{"compound": "MgYPd", "space_group": "Pnma", "method": "DFT-r2SCAN", "ΔHf [eV per atom]": -0.70}
{"compound": "Hf2VTe6", "space_group": "C2/m", "method": "HSE06+D3(BJ)", "remark": "doubtful: it includes the strain energy of another functional's geometry", "ΔHf [eV per atom]": -0.79}